{"compound": "rhombohedral BaO3Ti", "space_group": "R3m", "system": "boron-for-oxygen substitution", "method": "HSE06", "remark": "an unsure finite-size correction", "zero phonon line (hole capture at charge +4) [eV]": 3.14, "relaxation energy (hole capture at charge +4) [eV]": 0.92, "mean phonon energy (hole capture at charge +4) [meV]": 80, "lower bound on the Huang Rhys factor (hole capture at charge +4)": 11.4, "classical barrier to nonradiative capture (hole capture at charge +4) [eV]": 1.35, "emission peak if radiative (hole capture at charge +4) [eV]": 2.22}
{"compound": "zincite (OZn)", "system": "rhenium-for-zinc substitution", "method": "DD-RSH-CAM", "zero phonon line (hole capture at charge +2) [eV]": 2.87, "relaxation energy (hole capture at charge +2) [eV]": 0.86, "mean phonon energy (hole capture at charge +2) [meV]": 73, "lower bound on the Huang Rhys factor (hole capture at charge +2)": 11.7, "classical barrier to nonradiative capture (hole capture at charge +2) [eV]": 1.19, "emission peak if radiative (hole capture at charge +2) [eV]": 2.02}
{"compound": "ordered Sc0.125Al0.875N", "space_group": "Cm", "system": "ruthenium-for-aluminum substitution, ordered alloy, Wyckoff position 2a, coordinated by 4 N at an average distance of 1.91 Å", "method": "r2SCAN with HSE06 band edges", "zero phonon line (hole capture at charge 0) [eV]": 2.75, "relaxation energy (hole capture at charge 0) [eV]": 0.74, "mean phonon energy (hole capture at charge 0) [meV]": 73, "lower bound on the Huang Rhys factor (hole capture at charge 0)": 10.1, "classical barrier to nonradiative capture (hole capture at charge 0) [eV]": 1.35, "emission width at 300 K (hole capture at charge 0) [eV]": 0.58}
{"compound": "tetragonal PbTiO3", "space_group": "P4mm", "system": "interstitial Ru", "method": "DD-RSH-CAM", "remark": "a lower state may be missing; this method missed its lab check on levels", "zero phonon line (electron capture at charge +2) [eV]": 2.13, "relaxation energy (electron capture at charge +2) [eV]": 0.58, "mean phonon energy (electron capture at charge +2) [meV]": 47, "lower bound on the Huang Rhys factor (electron capture at charge +2)": 12.4, "classical barrier to nonradiative capture (electron capture at charge +2) [eV]": 1.04, "emission peak if radiative (electron capture at charge +2) [eV]": 1.55}
{"compound": "h-BN", "space_group": "P63/mmc", "system": "aluminum in an interstitial position", "method": "r2SCAN+rVV10 with HSE06 band edges", "remark": "a lower state may be missing; an unsure finite-size correction", "zero phonon line (electron capture at charge +3) [eV]": 3.73, "relaxation energy (electron capture at charge +3) [eV]": 1.19, "mean phonon energy (electron capture at charge +3) [meV]": 46, "lower bound on the Huang Rhys factor (electron capture at charge +3)": 26.0, "classical barrier to nonradiative capture (electron capture at charge +3) [eV]": 1.35, "emission width at 300 K (electron capture at charge +3) [eV]": 0.65}
{"compound": "diamond-cubic Ge", "space_group": "Fd-3m", "system": "Sr on Ge's site", "method": "r2SCAN with HSE06 band edges", "remark": "an unsure finite-size correction; not converged with the cell's size; a charge may not be stable; this method missed its lab check on levels", "zero phonon line (hole capture at charge -2) [eV]": 0.41}
{"compound": "zinc blende InP", "space_group": "F-43m", "system": "zinc in an interstitial position", "method": "HSE06", "remark": "a lower state may be missing; this method missed its lab check on levels", "zero phonon line (hole capture at charge +1) [eV]": 1.26, "relaxation energy (hole capture at charge +1) [eV]": 0.13, "emission peak if radiative (hole capture at charge +1) [eV]": 1.13, "emission width at 300 K (hole capture at charge +1) [eV]": 0.19}
{"compound": "alpha-Al2O3", "system": "chromium in an interstitial position", "method": "DD-RSH-CAM", "remark": "a lower state may be missing; the guest may have taken a host atom's site; this method missed its lab check on levels", "zero phonon line (hole capture at charge +2) [eV]": 5.54, "relaxation energy (hole capture at charge +2) [eV]": 2.10, "emission peak if radiative (hole capture at charge +2) [eV]": 3.44, "emission width at 300 K (hole capture at charge +2) [eV]": 0.98}
{"compound": "ordered Hf0.5Zr0.5O2", "space_group": "Cmmm", "system": "gold-for-hafnium substitution", "method": "DD-RSH-CAM", "zero phonon line (electron capture at charge -1) [eV]": 3.25, "relaxation energy (electron capture at charge -1) [eV]": 1.64, "mean phonon energy (electron capture at charge -1) [meV]": 78, "lower bound on the Huang Rhys factor (electron capture at charge -1)": 20.9, "classical barrier to nonradiative capture (electron capture at charge -1) [eV]": 0.40, "emission peak if radiative (electron capture at charge -1) [eV]": 1.61}
{"compound": "Si2ON2", "space_group": "Cmc21", "system": "interstitial Mo", "method": "r2SCAN with HSE06 band edges", "remark": "a lower state may be missing; an unsure finite-size correction", "zero phonon line (electron capture at charge +2) [eV]": 3.93, "relaxation energy (electron capture at charge +2) [eV]": 1.54, "mean phonon energy (electron capture at charge +2) [meV]": 60, "lower bound on the Huang Rhys factor (electron capture at charge +2)": 25.6, "classical barrier to nonradiative capture (electron capture at charge +2) [eV]": 0.93, "emission width at 300 K (electron capture at charge +2) [eV]": 0.79}
{"compound": "zinc-blende CdTe", "space_group": "F-43m", "system": "Fe on Cd's site", "method": "r2SCAN+rVV10 with HSE06 band edges", "remark": "this method missed its lab check on levels", "zero phonon line (electron capture at charge +1) [eV]": 1.14, "relaxation energy (electron capture at charge +1) [eV]": 0.15, "mean phonon energy (electron capture at charge +1) [meV]": 16, "lower bound on the Huang Rhys factor (electron capture at charge +1)": 9.1, "classical barrier to nonradiative capture (electron capture at charge +1) [eV]": 1.65, "emission width at 300 K (electron capture at charge +1) [eV]": 0.21}
{"compound": "O2Zr", "space_group": "Pca21", "system": "gold-for-zirconium substitution", "method": "r2SCAN with HSE06 band edges", "zero phonon line (hole capture at charge -2) [eV]": 2.99, "relaxation energy (hole capture at charge -2) [eV]": 1.00, "mean phonon energy (hole capture at charge -2) [meV]": 60, "lower bound on the Huang Rhys factor (hole capture at charge -2)": 16.6, "classical barrier to nonradiative capture (hole capture at charge -2) [eV]": 0.99, "emission width at 300 K (hole capture at charge -2) [eV]": 0.64}
{"compound": "beta-CSi", "system": "lithium-for-carbon substitution", "method": "r2SCAN with HSE06 band edges", "remark": "an unsure finite-size correction", "zero phonon line (hole capture at charge +2) [eV]": 1.38, "relaxation energy (hole capture at charge +2) [eV]": 0.42, "mean phonon energy (hole capture at charge +2) [meV]": 73, "lower bound on the Huang Rhys factor (hole capture at charge +2)": 5.7, "classical barrier to nonradiative capture (hole capture at charge +2) [eV]": 0.54, "emission width at 300 K (hole capture at charge +2) [eV]": 0.44}
{"compound": "GaInO4Zn", "space_group": "R3m", "system": "gold-for-indium substitution", "method": "HSE06", "remark": "a charge may not be stable", "zero phonon line (electron capture at charge +1) [eV]": 1.55, "relaxation energy (electron capture at charge +1) [eV]": 1.26, "mean phonon energy (electron capture at charge +1) [meV]": 53, "lower bound on the Huang Rhys factor (electron capture at charge +1)": 23.7, "classical barrier to nonradiative capture (electron capture at charge +1) [eV]": 0.02}
{"compound": "rhombohedral YOF", "space_group": "R-3m", "system": "Ti on Y's site", "method": "DD-RSH-CAM", "remark": "this method missed its lab check on levels", "zero phonon line (hole capture at charge 0) [eV]": 4.97, "relaxation energy (hole capture at charge 0) [eV]": 1.97, "mean phonon energy (hole capture at charge 0) [meV]": 65, "lower bound on the Huang Rhys factor (hole capture at charge 0)": 30.6, "classical barrier to nonradiative capture (hole capture at charge 0) [eV]": 1.13, "emission peak if radiative (hole capture at charge 0) [eV]": 2.99}
{"compound": "fluorite CaF2", "system": "phosphorus-for-calcium substitution", "method": "HSE06", "zero phonon line (hole capture at charge 0) [eV]": 5.77, "relaxation energy (hole capture at charge 0) [eV]": 2.91, "mean phonon energy (hole capture at charge 0) [meV]": 38, "lower bound on the Huang Rhys factor (hole capture at charge 0)": 77.0, "classical barrier to nonradiative capture (hole capture at charge 0) [eV]": 0.70, "emission peak if radiative (hole capture at charge 0) [eV]": 2.86}
{"compound": "2H-WS2", "space_group": "P63/mmc", "system": "Ir on W's site", "method": "DD-RSH-CAM", "zero phonon line (electron capture at charge 0) [eV]": 0.86, "relaxation energy (electron capture at charge 0) [eV]": 0.15, "mean phonon energy (electron capture at charge 0) [meV]": 19, "lower bound on the Huang Rhys factor (electron capture at charge 0)": 7.6, "classical barrier to nonradiative capture (electron capture at charge 0) [eV]": 0.89, "emission peak if radiative (electron capture at charge 0) [eV]": 0.72}
{"compound": "sphalerite TeZn", "system": "rhenium-for-zinc substitution", "method": "HSE06", "remark": "a charge may not be stable", "zero phonon line (hole capture at charge -1) [eV]": 1.98, "relaxation energy (hole capture at charge -1) [eV]": 0.18, "mean phonon energy (hole capture at charge -1) [meV]": 18, "lower bound on the Huang Rhys factor (hole capture at charge -1)": 10.3, "classical barrier to nonradiative capture (hole capture at charge -1) [eV]": 4.41, "emission peak if radiative (hole capture at charge -1) [eV]": 1.80}
{"compound": "wurtzite BeO", "space_group": "P63mc", "system": "copper-for-beryllium substitution", "method": "r2SCAN with HSE06 band edges", "remark": "this method missed its lab check on levels", "zero phonon line (electron capture at charge 0) [eV]": 5.40, "relaxation energy (electron capture at charge 0) [eV]": 1.10, "mean phonon energy (electron capture at charge 0) [meV]": 108, "lower bound on the Huang Rhys factor (electron capture at charge 0)": 10.2, "classical barrier to nonradiative capture (electron capture at charge 0) [eV]": 4.22, "emission width at 300 K (electron capture at charge 0) [eV]": 0.82}
{"compound": "α-quartz GeO2", "space_group": "P3121", "system": "Ga on Ge's site", "method": "r2SCAN with HSE06 band edges + a polaron self-interaction correction", "remark": "this method missed its lab check on levels", "zero phonon line (electron capture at charge 0) [eV]": 3.24, "relaxation energy (electron capture at charge 0) [eV]": 1.24, "mean phonon energy (electron capture at charge 0) [meV]": 59, "lower bound on the Huang Rhys factor (electron capture at charge 0)": 21.0, "classical barrier to nonradiative capture (electron capture at charge 0) [eV]": 0.81, "emission width at 300 K (electron capture at charge 0) [eV]": 0.70}
{"compound": "zinc blende Ge0.5Si0.5", "system": "niobium-for-germanium substitution", "method": "DD-RSH-CAM", "remark": "a charge may not be stable", "zero phonon line (electron capture at charge 0) [eV]": 0.68}
{"compound": "zinc blende BP", "space_group": "F-43m", "system": "oxygen-for-phosphorus substitution", "method": "DD-RSH-CAM", "remark": "this method missed its lab check on levels", "zero phonon line (electron capture at charge +1) [eV]": 1.19, "relaxation energy (electron capture at charge +1) [eV]": 0.15, "mean phonon energy (electron capture at charge +1) [meV]": 68, "lower bound on the Huang Rhys factor (electron capture at charge +1)": 2.2, "classical barrier to nonradiative capture (electron capture at charge +1) [eV]": 1.79, "emission peak if radiative (electron capture at charge +1) [eV]": 1.04}
{"compound": "t-HfO2", "system": "niobium-for-hafnium substitution", "method": "r2SCAN with HSE06 band edges", "remark": "this method missed its lab check on levels", "zero phonon line (hole capture at charge 0) [eV]": 4.13, "relaxation energy (hole capture at charge 0) [eV]": 1.05, "mean phonon energy (hole capture at charge 0) [meV]": 67, "lower bound on the Huang Rhys factor (hole capture at charge 0)": 15.6, "classical barrier to nonradiative capture (hole capture at charge 0) [eV]": 2.27, "emission width at 300 K (hole capture at charge 0) [eV]": 0.67}
{"compound": "2H-Se2W", "system": "hydrogen-for-selenium substitution", "method": "HSE06", "remark": "this method missed its lab check on levels", "zero phonon line (hole capture at charge -1) [eV]": 1.04, "relaxation energy (hole capture at charge -1) [eV]": 0.09, "mean phonon energy (hole capture at charge -1) [meV]": 19, "lower bound on the Huang Rhys factor (hole capture at charge -1)": 5.0, "classical barrier to nonradiative capture (hole capture at charge -1) [eV]": 2.40, "emission peak if radiative (hole capture at charge -1) [eV]": 0.94}